First-principles data

formula; space group; functional; hole mass (harmonic mean over directions) [m_e]
O8 Sn1 Ti3; P2, no. 3; r²SCAN; 1.731